ordered Cd0.125Zn0.875S0.625Se0.375 (P3m1, #156) by RS-DDH -> calculated largest eigenvalue gap in the neighborhood of the Fermi level 2.561 eV, calculated HOMO-LUMO gap 2.561 eV
ordered In0.375Al0.625N (Cm, #8), neutral vacancy on the N sublattice (site 5 of 8), 48-atom supercell by r²SCAN -> calculated largest eigenvalue gap in the neighborhood of the Fermi level 2.248 eV, calculated HOMO-LUMO gap 0.000 eV
CdHg2S3 (I-4m2, #119), neutral vacancy on the S sublattice (next to 4 Hg), 30-atom supercell by r²SCANh -> calculated largest eigenvalue gap in the neighborhood of the Fermi level 1.586 eV, calculated HOMO-LUMO gap 1.586 eV
CaTi2O4-type MgAl2O4, Pt substituting for Al, site fraction 1/12 by HSE06 -> calculated largest eigenvalue gap in the neighborhood of the Fermi level 2.286 eV, calculated HOMO-LUMO gap 2.286 eV, cell spin magnetic moment 1 μ_B, largest atomic spin magnetic moment 0.583 μ_B
Mg3Cd4S4Se3 (P1, #1), neutral vacancy on the S sublattice (next to 1 Cd and 3 Mg), 28-atom supercell by r²SCAN -> calculated largest eigenvalue gap in the neighborhood of the Fermi level 2.053 eV, calculated HOMO-LUMO gap 2.053 eV
KAcCl4 (P4/mmm), Na substituting for K, 12.5% Na by HISS -> calculated largest eigenvalue gap in the neighborhood of the Fermi level 6.432 eV, calculated HOMO-LUMO gap 6.432 eV
β-SnB4O7 by HSE06 -> calculated largest eigenvalue gap in the neighborhood of the Fermi level 4.791 eV, calculated HOMO-LUMO gap 4.791 eV
ScNbPt2Sn2 (Pmn21, #31) by PBEsol -> calculated largest eigenvalue gap in the neighborhood of the Fermi level 0.483 eV, calculated HOMO-LUMO gap 0.483 eV
K2PbCr2O8 (R-3m, #166) by HSE06 -> calculated largest eigenvalue gap in the neighborhood of the Fermi level 3.632 eV, calculated HOMO-LUMO gap 3.632 eV
Ga6AlN7 (Cm, #8), neutral vacancy on the N sublattice (site 3 of 7), 28-atom supercell by HSE06 (remark: doubtful) -> calculated largest eigenvalue gap in the neighborhood of the Fermi level 2.481 eV, cell spin magnetic moment 0.000 μ_B, largest atomic spin magnetic moment 0.000 μ_B
CaP2O4H4 (C2/c, #15) by r²SCANh -> calculated largest eigenvalue gap in the neighborhood of the Fermi level 6.906 eV, calculated HOMO-LUMO gap 6.906 eV
Sc4C3 (I-43d, #220), Pt substituting for Sc, site fraction 1/16 by r²SCAN+SOC -> calculated largest eigenvalue gap in the neighborhood of the Fermi level 0.320 eV, calculated HOMO-LUMO gap 0.000 eV